Computed values

tetragonal TaV2Mn3 (P4/mmm) by DFT-r2SCAN → density of states N(E) averaged over approximately EF ± 0.4 eV 0.375 states/eV per atom